| compound | system | theory | remark | smallest of the three pseudocubic lattice parameters [Å] | intermediate pseudocubic lattice parameter [Å] | length of the longest pseudocubic cell edge [Å] |
|---|---|---|---|---|---|---|
| monoclinic (P21/c) HfO2 with Na on 6.25% of the cation sites and compensating vacancies on 4.69% of the O sites | stress-free, one quasi-random Hf30Na2O61 cell | DFT (LDA) | not checked against measurements | 5.064 | 5.132 | 5.240 |
| monoclinic (P21/c) Hf0.75Zr0.25O2 with Gd on 6.25% of the cation sites and compensating vacancies on 1.56% of the O sites | stress-free, one quasi-random Hf23Zr7Gd2O63 cell | DFT-r2SCAN | not checked against measurements | 5.162 | 5.203 | 5.334 |
| HfO2 + 12.5 at.% Ce (cation basis), orthorhombic Pbca, antipolar | polar-phase (001) in-plane lattice, ε∥ = +2%, this phase in its lowest-energy epitaxial orientation, single quasirandom Hf28Ce4O64 supercell | r2SCAN+rVV10 | not checked against measurements | 4.972 | 5.174 | 5.378 |
| antipolar orthorhombic (Pbca) ZrO2 with Ga on 6.25% of the cation sites and compensating vacancies on 1.56% of the O sites | clamped to the polar phase's (111) plane at +2% biaxial strain, in its own lowest orientation, one quasi-random Zr30Ga2O63 cell | r2SCAN+rVV10 | not checked against measurements | 5.070 | 5.121 | 5.279 |
| Er-substituted polar orthorhombic Hf0.5Zr0.5O2 with Er on 6.25% of cation sites and 1.56% of the O sites vacant to compensate it | polar-phase (001) in-plane lattice, ε∥ = +2%, this phase in its lowest-energy epitaxial orientation, single quasirandom Hf15Zr15Er2O63 supercell | DFT (LDA) | not checked against measurements | 4.945 | 5.111 | 5.310 |
| antipolar Hf0.5Zr0.5O2 (Pbca, No. 61) with 3.12% N occupancy of the anion positions and 1.56% of the O positions unoccupied to compensate | polar-phase (001) in-plane lattice, ε∥ = -2%, this phase in its lowest-energy epitaxial orientation, single quasirandom Hf16Zr16O61N2 supercell | DFT (LDA) | not checked against measurements | 4.899 | 5.090 | 5.204 |
| monoclinic Hf0.5Zr0.5O2, space group P21/c, with Sr on 6.25% and Ta on 12.5% of cation sites | fully relaxed, single Hf13Zr13Ta4Sr2O64 SQS | r2SCAN+rVV10 | not checked against measurements | 5.128 | 5.217 | 5.278 |
| antipolar orthorhombic (Pbca) Hf0.5Zr0.5O2 with Y on 12.5% of the cation sites and compensating vacancies on 3.12% of the O sites | clamped to the polar phase's (111) plane at -2% biaxial strain, in its own lowest orientation, one quasi-random Hf14Zr14Y4O62 cell | DFT-r2SCAN | not checked against measurements | 5.064 | 5.111 | 5.206 |
| Nd-substituted polar orthorhombic HfO2 with Nd on 6.25% of cation sites and 1.56% of the O sites vacant to compensate it | polar-phase (001) in-plane lattice, ε∥ = -2%, this phase in its lowest-energy epitaxial orientation, single quasirandom Hf30Nd2O63 supercell | DFT-r2SCAN | not checked against measurements | 4.953 | 5.169 | 5.295 |
| Ca/Ta co-doped tetragonal Hf0.5Zr0.5O2 (P42/nmc) with 6.25% Ca and 12.5% Ta on the cation sites | fully relaxed, single Hf13Zr13Ta4Ca2O64 SQS | DFT-r2SCAN | not checked against measurements; the tetragonal cell is distorted, and is tetragonal only on average | 5.082 | 5.102 | 5.308 |
| monoclinic Hf0.5Zr0.5O2, space group P21/c, with Al on 6.25% and P on 6.25% of cation sites | fully relaxed, single Hf14Zr14Al2P2O64 SQS | DFT-r2SCAN | not checked against measurements; a more distorted form of the stress-free monoclinic phase is lower | 5.130 | 5.172 | 5.343 |
| antipolar orthorhombic (Pbca) HfO2 with Ba on 6.25% of the cation sites and compensating vacancies on 3.12% of the O sites | clamped to the polar phase's (111) plane at +2% biaxial strain, in its own lowest orientation, one quasi-random Hf30Ba2O62 cell | DFT-PBEsol | not checked against measurements | 5.036 | 5.151 | 5.310 |
| tetragonal P42/nmc phase of Hf0.5Zr0.5O2 with Sr on 3.12% of the cation sublattice, 1.56% of O sites vacant for charge compensation and a further 3.12% vacant without compensation | fully relaxed, single Zr16Hf15SrO61 SQS | DFT-PBEsol | not checked against measurements; the tetragonal cell is distorted, and is tetragonal only on average | 5.084 | 5.087 | 5.136 |
| antipolar o-ZrO2 (Pbca) with uncompensated V_O on 3.12% of O sites | pseudomorphic to the polar phase's (001) plane biaxially strained by 0%, adopting its own minimum-energy orientation, Zr32O62 cell | DFT-r2SCAN | not checked against measurements | 5.044 | 5.074 | 5.282 |
| Be-doped orthorhombic Pbcn HfO2 with 3.12% of cation sites doped and charge-compensating O vacancies on 1.56% of O sites | polar-phase (001) in-plane lattice, ε∥ = -2%, this phase in its lowest-energy epitaxial orientation, single quasirandom Hf31BeO63 supercell | DFT-r2SCAN | not checked against measurements | 4.944 | 5.143 | 5.727 |
| o-Hf0.5Zr0.5O2 (Pca2₁, polar) with 3.12% of O sites vacant and uncompensated | polar-phase (111) in-plane lattice, ε∥ = +2%, this phase in its lowest-energy epitaxial orientation, single quasirandom Hf16Zr16O62 supercell | DFT-r2SCAN | not checked against measurements | 5.092 | 5.098 | 5.311 |
| monoclinic Hf0.5Zr0.5O2, space group P21/c, with Ge on 3.12% and Ce on 3.12% of cation sites | fully relaxed, single Hf15Zr15GeCeO64 SQS | DFT-HSE06 | not checked against measurements | 5.142 | 5.167 | 5.344 |
| antipolar Pbca polymorph of ZrO2 co-substituted with lanthanum (3.12% of metal sites) and scandium (3.12% of metal sites) and compensated by oxygen vacancies (1.56% of oxygen sites) | fully relaxed, single Zr30LaScO63 SQS | DFT-r2SCAN | not checked against measurements | 5.053 | 5.122 | 5.279 |
| polar orthorhombic (Pca21) HfO2 | in-plane lattice fixed to the polar phase's (101) plane at +3% biaxial strain, most stable orientation of this phase | DFT-PBEsol | not checked against measurements | 5.053 | 5.168 | 5.250 |
| antipolar orthorhombic (Pbca) Hf0.5Zr0.5O2 with Y on 3.12% of the cation sites and F on 1.56% of the anion sites | stress-free, one quasi-random Zr16Hf15YO63F cell | DFT-PBEsol | not checked against measurements | 5.017 | 5.072 | 5.240 |
| antipolar orthorhombic (Pbca) ZrO2 co-doped with 6.25 cat.% Mg and 6.25 cat.% W | fully relaxed, single Zr28Mg2W2O64 SQS | DFT (LDA) | not checked against measurements | 4.965 | 5.016 | 5.188 |
| gadolinium-doped Hf0.5Zr0.5O2, antipolar orthorhombic phase (Pbca), 12.5% of cation sites doped, 3.12% of oxygen sites vacant as compensation | polar-phase (001) in-plane lattice, ε∥ = +2%, this phase in its lowest-energy epitaxial orientation, single quasirandom Hf14Zr14Gd4O62 supercell | DFT-r2SCAN | not checked against measurements | 5.021 | 5.200 | 5.391 |
| antipolar orthorhombic (Pbca) ZrO2 | clamped to the polar phase's (101) plane at -1% biaxial strain, in its own lowest orientation | r2SCAN+rVV10 | not checked against measurements | 5.010 | 5.074 | 5.254 |
| vacancy-compensated Ca-doped ZrO2 (monoclinic, P21/c) with 6.25% Ca on cation sites and 3.12% vacancies on O sites | polar-phase (001) in-plane lattice, ε∥ = +2%, this phase in its lowest-energy epitaxial orientation, single quasirandom Zr30Ca2O62 supercell | DFT-PBEsol | not checked against measurements | 5.166 | 5.180 | 5.310 |
| tetragonal (P42/nmc) HfO2 with Al on 6.25% of the cation sites and Mo on 3.12% of the cation sites | stress-free, one quasi-random Hf29Al2MoO64 cell | DFT (LDA) | not checked against measurements; the tetragonal cell is distorted, and is tetragonal only on average | 4.990 | 4.998 | 5.147 |
| monoclinic Hf0.5Zr0.5O2, space group P21/c, with Zn on 6.25% and W on 6.25% of cation sites | fully relaxed, single Hf14Zr14Zn2W2O64 SQS | DFT-r2SCAN | not checked against measurements | 5.120 | 5.181 | 5.300 |
| scandium and hydrogen co-doped monoclinic HfO2 (P21/c) with cation-site and anion-site dopant fractions of 6.25% and 3.12% respectively | fully relaxed, single Hf30Sc2O62H2 SQS | DFT-PBEsol | not checked against measurements | 5.100 | 5.163 | 5.270 |
| co-substituted antipolar Pbca-Hf0.5Zr0.5O2 with Al at a cation fraction of 6.25% and F at an anion fraction of 3.12% | fully relaxed, single Hf15Zr15Al2O62F2 SQS | DFT-PBEsol | not checked against measurements | 4.996 | 5.052 | 5.201 |
| lanthanum-doped Hf0.75Zr0.25O2, antipolar orthorhombic phase (Pbca), 6.25% of cation sites doped, 1.56% of oxygen sites vacant as compensation | fully relaxed, single Hf23Zr7La2O63 SQS | DFT-PBEsol | not checked against measurements | 5.027 | 5.096 | 5.254 |
| antipolar orthorhombic (Pbca) HfO2 with Sc on 6.25% of the cation sites and compensating vacancies on 1.56% of the O sites | clamped to the polar phase's (001) plane at +3% biaxial strain, in its own lowest orientation, one quasi-random Hf30Sc2O63 cell | DFT-PBEsol | not checked against measurements | 4.878 | 5.168 | 5.378 |
| La/V co-doped tetragonal ZrO2 (P42/nmc) with 3.12% La and 3.12% V on the cation sites | fully relaxed, single Zr30LaVO64 SQS | DFT-PBEsol | not checked against measurements | 5.085 | 5.094 | 5.193 |
| Ge/Ce co-doped tetragonal ZrO2 (P42/nmc) with 6.25% Ge and 6.25% Ce on the cation sites | fully relaxed, single Zr28Ge2Ce2O64 SQS | DFT (LDA) | not checked against measurements | 5.055 | 5.077 | 5.078 |